Computed values

Ti2VMoC4 [R3m] was studied in GGA-PBEsol, where its electronic DOS in a window of about ±0.2 eV centered on the Fermi energy equals 0.444 states/eV per atom, its G$_H$ equals 203.6 GPa, its VRH Young's modulus equals 499.5 GPa, its elastic modulus C$_{11}$ equals 571.6 GPa, its elastic modulus C$_{12}$ equals 151.6 GPa and its elastic modulus C$_{13}$ equals 191.1 GPa.

Within TPSS, stibnite (Sb$_2$S$_3$) is found to have a directionally averaged hole effective mass (harmonic mean) of 0.814 m0.

WIrO$_4$ [I4$_1$md] was studied in SCAN (remark: doubtful: it includes the strain energy of another functional's geometry), where its IrO$_2$–WO$_2$ mixing energy (P42/mnm endmembers as reference) equals 12.28 meV/atom.

AlCuMg$_2$ (110) [P4mm] (8.5 Å film) was studied in r2SCAN+rVV10, where its work function equals 3.99 eV.

Substitutional In on the Mg site in V$_2$MgO$_6$ [C2/c] (1 in 4) was studied in GGA-PBEsol, where its substitution energy equals 3.28 eV.

Ni$_3$Fe$_2$Mn (101) [P4/mmm] (4.8 Å film) was studied in r²SCAN, where its net magnetization equals 2.01 Bohr magnetons per atom.

Within r2SCAN+D3(BJ), an atomically thin sheet of Ti$_3$Se$_2$ [I4/mmm] (1 layer) is found to have an energy of cleavage of 0.63 J/m^2.

Ag$_2$Au$_3$ (110) [P4/m] (9.0 Å film) was studied in r²SCAN, where its work function equals 4.57 eV.

The (010) surface of LiC2HO2 [P-1] (9.4 Å film) was studied in N12, where its surface energy γ equals 0.26 J/m^2.

Within GGA-PBEsol, ZnCu$_2$Au (100) [I4/mmm] (7.5 Å film) (remark: doubtful: the k-mesh, or the interpolation on it, may be too coarse) is found to have an electronic DOS in a window of about ±0.2 eV centered on the Fermi energy of 0.312 states/eV per atom.

The (001) surface of RuBiAs [P21/c] (9.0 Å film) was studied in vdW-DF2, where its work function equals 4.80 eV.

AcFBrI [R3m] was studied in LDA (VWN), where its calculated energy gap equals 3.37 eV.

V$_4$Ga$_3$InO$_{16}$ [C2] was studied in SCAN+rVV10 (remark: doubtful: it includes the strain energy of another functional's geometry), where its InVO$_4$–GaVO$_4$ mixing energy (P2/c endmembers as reference) equals 13.37 meV/atom.

Substitutional P on the N site (next to 6 Nb) in Nb$_3$ZrN$_4$ [P$\bar{6}$m2] (1 in 16) was studied in DFT-LDA, where its electronic DOS in a window of about ±0.4 eV centered on the Fermi energy equals 0.300 states/eV per atom.

An atomically thin sheet of TiHf$_3$S$_3$Se$_5$ [Pm] (1 layer) was studied in r2SCAN+D3(BJ), where its ionisation energy equals 5.92 eV.

Within r²SCAN, V$_2$Ti$_5$C$_3$ [R$\bar{3}$m] is found to have an electronic DOS in a window of about ±0.4 eV centered on the Fermi energy of 0.796 states/eV per atom.

BiIn$_2$Te (001) [Cmcm] (9.2 Å film) was studied in HSE, where its work function equals 4.26 eV.

Substitutional Ta on the Y site (next to 10 Ga and 3 Ni) in Ga$_4$NiRuY$_2$ [Amm2] (1 in 8) was studied in r2SCAN+SOC, where its substitution energy equals 1.93 eV.

TiRb$_2$F$_5$ [Immm] was studied in PBEsol+DMFT, where its maximum PM-phase persistent d-shell moment equals 0.977 μ_B and its max. instantaneous d moment equals 1.210 μ_B.

Within r2SCAN+rVV10, the (010) surface of Sc2NiAs [Amm2] (7.3 Å film) is found to have an electronic DOS in a window of about ±0.2 eV centered on the Fermi energy of 0.593 states/eV per atom.

SnCdPb$_2$Te$_4$ [R3m] was studied in HISS+SOC, where its calculated maximum bandgap in the neighbourhood of the Fermi energy equals 0.324 eV and its calculated ε(lowest unoccupied) − ε(highest occupied) equals 0.324 eV.

Within r²SCAN, Sc$_3$BiYLaO$_9$ [Cm] (remark: doubtful) is found to have a CBM effective mass of 1.87 m0.

The (010) surface of SrAgVTe3 [P21/m] (8.4 Å film) was studied in optPBE-vdW, where its maximum atom-resolved spin moment equals 2.176 μ_B.

Within r²SCAN, a neutral In antisite on the Sn site in SnInAg [P2/m] (24-atom cell) is found to have an average displacement of first-nearest-neighbor atoms away from the defect site of -0.012 Å and a largest host-atom relaxation distance of 0.045 Å.

Within r2SCAN+rVV10, Ni$_3$Ru$_4$Cu [P2/m] is found to have a volume per atom of 12.2 A^3/atom.

MgCaSb$_2$ [Pmmn] was studied in PET-OMAD-S (machine-learned potential), where its formation energy equals -0.68 eV/atom.

Within GGA-PBEsol, a neutral vacant Ni site (site 1 of 2) in Ni$_2$LiIO$_6$ [R3] (40-atom cell) (remark: doubtful) is found to have a total magnetic moment per cell of 0.217 μ_B and a maximum atom-resolved spin moment of 1.371 μ_B.

V substituting for Zn in Hg3Zn2Te5 [Cm] (1 in 6) was studied in r²SCAN (remark: doubtful: the moment doesn't fit the electron count, so bands are partly filled on this k-mesh), where its total magnetic moment per cell equals 2.889 μ_B and its maximum atom-resolved spin moment equals 2.582 μ_B.

An atomically thin sheet of Bi$_5$SbS$_3$Te$_6$ [Cm] (1 layer) was studied in r2SCAN+D3(BJ), where its CBM effective mass equals 0.16 m0.

Within r2SCAN+D3(BJ)+SOC, SnCsFBr$_2$ (010) [P2$_1$/m] (13.1 Å film) (remark: doubtful: the cells may differ in a second way, such as a distortion that only some of them made, so their differences needn't come from the stated change) is found to have a calculated energy gap of 3.40 eV.

Ag$_8$Au (100) [I4/mmm] (4.3 Å film) was studied in EAM (force field), where its surface energy γ equals 1.08 J/m^2.

Within r²SCAN, HgMnRb$_2$Cl$_6$ (100) [Fm$\bar{3}$m] (7.2 Å film) (remark: not the ground state; doubtful: the run may have ended in a false, metastable or unconverged electronic or spin state) is found to have a net magnetization of 0.30 Bohr magnetons per atom.